Compound	System	Functional	Remark	Result
amorphous indium gallium zinc oxide with an atomic ratio of In:Ga:Zn = 1:1:2	Zn atom (bonded to 5 O at 1.94 to 2.43 Å), pristine, quenched model 3	r²SCAN with semicore states	such values missed their lab check; a learned potential made the glass	⁶⁷Zn quadrupolar coupling constant C_Q -26.1 MHz
aqueous [Ru(C2H2O2S)(H2O)4]⁺	octahedral, doublet, ligand bound by 1 carboxyl O and 1 thiol S; ligand, in any protonation state: thioglycolate	ωB97M-V/SMD//B3LYP-D4 with no outer waters	-	HOMO eigenvalue -8.572 eV; LUMO eigenvalue (state may have diffuse character) -1.094 eV; implicit-solvent free energy of solvation -411.2 kJ/mol; dipole moment about the center of mass 17.89 D
amorphous indium gallium zinc oxide with an atomic ratio of In:Ga:Zn = 3:1:2	Zn atom (bonded to 4 O; 2.86 Å from the defect) at interstitial H (charge +1; as a hydroxyl; nearest metals Ga at 2.7 Å, In at 2.8 Å, In at 2.8 Å, In at 2.8 Å and Zn at 2.9 Å)	HSE06 on r²SCAN geometries	such values missed their lab check; a learned potential made the glass; includes a lasting rearrangement of the glass	⁶⁷Zn quadrupolar coupling constant C_Q 41.7 MHz
a-InGaZnO₄ cooled at a rate of 270 × 10¹² K/s	O atom (neighbours Ga at 1.85 Å (which has 5 O), In at 2.09 Å (6 O), In at 2.11 Å (5 O); 2.78 Å from the defect) at an O vacancy holding two H (charge 0; as two H on metals; the missing O was bonded to 2 In and 2 Zn; nearest metals Zn at 1.8 Å, Zn at 2.0 Å, In at 2.2 Å, Ga at 3.4 Å and Ga at 3.5 Å)	DFT (r2SCAN)	such values missed their lab check; a learned potential made the glass; includes a lasting rearrangement of the glass	C_Q(¹⁷O) 5.94 MHz; EFG asymmetry parameter η 0.22
substitutional I at the Si site 2.6 Å below the Si-terminated (011) surface of MnP-type RhSi	lattice parameters b < a < c	r²SCAN+rVV10 on rescaled rev-vdW-DF2 geometries	the same calculation in rev-vdW-DF2 missed its lab check on pure metals	incorporation energy of I in place of Si (I supplied by gaseous HI minus ½ H₂, displaced atom going to crystalline Si) 3.70 eV
pristine Mo(110)	surface Mo atom (bonded to 10 Mo, and to N and Sn of the adsorbate; 0.2 Å above the adsorbate-free surface's top heavy atom; one of 3 alike) beside reacted Sn(NMe2)4 (split into C4H12N2Sn (on Mo) and 2 × C2H6N (on Mo)), adsorbate coverage of 0.89 per nm²	RPBE ΔSCF on r²SCAN+rVV10 geometries	its lab check passed, but had no case like this; other products may be lower	Mo 3d5/2 binding energy (referenced to the Fermi level, calibrated to one measured line) 227.77 eV; XPS chemical shift of Mo 3d5/2 from the substrate component -0.13 eV
V_O in an a-HfO₂ stack with W(110) electrodes on both sides and 6.2 excess O/nm²	interface 1, a-HfO₂ side, 7.9 Å from the electrode's surface plane, site bonded to 3 Hf, 8.8×10¹³ /cm²	hybrid DFT (HSE06)	one site in one model; only metastable here	formal charge state of the defect at the electrode's EF 1 e; number of electrons the electrode gains from the defect, from Bader analysis 0.34; shortest distance across the vacancy, Hf-Hf 3.23 Å
the gas-phase addition MoOF4 + SiH2Cl2 → Mo(SiH2ClO)ClF4	-	ωB97X-D3(BJ)	-	Δ‡S at 298 K and 1 bar (singlet PES, referenced to separated reactants) -173.8 J/(mol K); ZPE(TS) − ΣZPE(isolated reactants) for the singlet path 4.2 kJ/mol
CHCHC(ads) → CHC(ads) + CH(ads) on mixed-terminated (Co/Si) CoSi(100)	-	RPBE//rev-vdW-DF2	-	ETS − EIS, with the adsorbed reactant as initial state 1.80 eV
methylated amorphous SiO2 (a model of SiOCH), with 2.8 Si-CH3 and 1.4 OH per nm²	reaction O-H* + Ru(dmpd)2 → O-Ru(dmpd)* + Hdmpd (Ru(dmpd)2 = bis(2,4-dimethylpentadienyl)ruthenium) at a full inhibitor layer of acetic acid (bound by AcOH + OH* → C2H3O2* + H2O; 0.7 per nm²), 1.45 nm² cell, gas at 10 Pa	transition-state theory on optB88-vdW//r²SCAN+rVV10	not checked against measurements; a higher saddle may lie on the way; from a constrained structure, not a true saddle; one patch of a glass that a learned potential made; the slab may have a lower form; the true top may be higher; with estimated vibrations	Arrhenius activation energy of the reaction from the adsorbed state at 250 °C 2.54 eV; log10(k/s⁻¹) from the adsorbed state at 250 °C -10.1; log10 of the reverse rate constant in s⁻¹ at 250 °C 10.1; log10 of the reactive uptake coefficient at 250 °C -22.1
gaseous LaBr2	name: lanthanum dibromide	ωB97M-V//ωB97X-D3(BJ)	-	vertical ionization energy 5.95 eV
gas-phase dissociation InMe(OAc)⁺ → In(OAc)⁺ + CH3	-	ωB97M-V//ωB97X-D3(BJ)	not checked against measurements	energy change on dissociation at 0 K 3.09 eV